Computed values

HSE06 gives silver hexathiohypodiphosphate (space group No. 44) (on the lattice of Ag2AsS3) (remark: doubtful: it relaxed to a cell whose proportions differ from the given one's by over 8%) an electronic density of states near the Fermi level (within about 0.2 eV) of 0.074 states/eV per atom.
WC predicts that hexagonal tantalum disilicide has an electronic density of states near the Fermi level (within about 0.2 eV) of 0.351 states/eV per atom.
r2SCAN gives Cr3MnGa2 (space group P4mm) an electronic density of states near the Fermi level (within about 0.2 eV) of 0.682 states/eV per atom.
HSE06 predicts that NbTiMo2 (space group Imm2) has an electronic density of states near the Fermi level (within about 0.2 eV) of 0.626 states/eV per atom and a mean Fermi speed of 5.041 10⁵ m/s.
PBEsol predicts that Zr3C2 (space group No. 164) has an electronic density of states near the Fermi level (within about 0.2 eV) of 0.478 states/eV per atom.
HSE03 gives Ti4RuAg (space group P4/mmm) an electronic density of states near the Fermi level (within about 0.2 eV) of 0.441 states/eV per atom.
HSE06 gives beta-molybdenum digermanide (space group No. 139) (-3.6% uniaxial strain along [100], other dimensions held) an electronic density of states near the Fermi level (within about 0.2 eV) of 0.090 states/eV per atom, a strain energy E_s of 23.67 meV/atom and a uniaxial tensile stress (negative in compression) of -14.71 GPa.
SCAN+rVV10 gives Ti4C3 (space group No. 65) an electronic density of states near the Fermi level (within about 0.2 eV) of 0.434 states/eV per atom.
WC predicts that HfZrCo4 (space group No. 216) has an electronic density of states near the Fermi level (within about 0.2 eV) of 1.308 states/eV per atom.
PBEsol gives Cs4Hg2PAs (space group No. 187) an electronic density of states near the Fermi level (within about 0.2 eV) of 0.770 states/eV per atom.
r2SCAN-L predicts that ScPtCo4 (space group No. 216) has an electronic density of states near the Fermi level (within about 0.2 eV) of 1.146 states/eV per atom, a degree of spin polarisation around E_F of -78.95 % and a largest single-site spin moment (m_max) of 1.689 μB.
SOGGA gives Mg3Lu (space group No. 225) an electronic density of states near the Fermi level (within about 0.2 eV) of 0.450 states/eV per atom and a mean Fermi speed of 7.404 10⁵ m/s.